Compound & Symmetry & Functional & Remark & Result \\
\hline
CaLaCrMoO6 & Pc & r2SCAN+U & - & mean net atomic charge of Ca from Bader analysis 1.61 e; mean net atomic charge of La from Bader analysis 2.14 e; mean net atomic charge of Cr from Bader analysis 1.88 e; mean net atomic charge of Mo from Bader analysis 2.31 e; mean net atomic charge of O from Bader analysis -1.32 e \\
Zr5Se4 & I4/m, tetragonal & DFT-r2SCAN & metallic, and in good metals electrons carry most of the heat & K/G 2.42; longitudinal sound velocity 4.51 km/s; transverse sound velocity 2.33 km/s; mean sound velocity vm 2.61 km/s; Debye temperature 276 K; κL,min 0.65 W/(m K) \\
Ca3Pt4Zn7 & C2/m, monoclinic & DFT-r2SCAN & - & per-atom electron population of the occupied Pt(5d) states 9.5; band center ε_5d − EF of occupied Pt states -3.22 eV; per-atom electron population of the occupied Zn(3d) states 10; band center ε_3d − EF of occupied Zn states -7.40 eV \\
KLaMnWO6 & P21 & r2SCAN+U & - & per-atom electron population of the occupied K(3p) states 6.0; occupied K 3p band centre relative to the VBM -12.74 eV; per-atom electron population of the occupied La(5d) states 1.1; occupied La 5d band centre relative to the VBM -3.69 eV; per-atom electron population of the occupied La(4f) states 0.2; occupied La 4f band centre relative to the VBM -2.66 eV \\
YTaIr & Imma, orthorhombic & DFT-r2SCAN & - & reflectance at 450 nm 53 %; reflectance at 550 nm 54 %; reflectance at 633 nm 54 %; reflectance at 650 nm 55 % \\
C13H14BClN4O4 & P-1, triclinic & r2SCAN+rVV10 & - & me* at 14° from b 3.5 mₑ; electron effective mass at 22° from the normal to the bc plane 6.0 mₑ; electron mass 3° off the ab-plane normal 38 mₑ \\
ordered Ba0.5Ca0.5CrO4 & P-3m1, trigonal & DFT-r2SCAN & - & in-plane electron effective mass m*ab 4.1 mₑ; conduction-band effective mass along c 8.9 mₑ \\
LiSb3O8 & P21/c, monoclinic & DFT-r2SCAN & - & elastic tensor component C44 108 GPa; elastic tensor component C55 85.1 GPa; elastic tensor component C66 147 GPa; elastic tensor component C15 -23.4 GPa; elastic tensor component C25 15.8 GPa; elastic tensor component C35 -29.4 GPa \\
Sc5As3 & P63/mcm, hexagonal & DFT-r2SCAN & - & total magnetic moment per atom 0.00 Bohr magnetons per atom \\
Sr5Se7 & P-1, triclinic & r2SCAN+rVV10 & - & energy spacing of the two uppermost valence bands 0.11 eV \\
Cs2TaSBr5 & I4mm & r2SCAN+rVV10 & - & formation energy per atom -1.57 eV atom⁻¹ \\
Ce2U3O10 & P-1 & DFT-HSE06 & - & calculated band-gap energy 0.28 eV \\